## orthorhombic YRhPt4 [Cmmm, #65]
r²SCAN results
Y 4d orbital occupancy per atom: 1.9
centre of gravity of the occupied Y 4d states with respect to the Fermi energy: -3.13 eV
Pt 5d orbital occupancy per atom: 8.9
centre of gravity of the occupied Pt 5d states with respect to the Fermi energy: -3.54 eV
Rh 4d orbital occupancy per atom: 8.3
centre of gravity of the occupied Rh 4d states with respect to the Fermi energy: -2.55 eV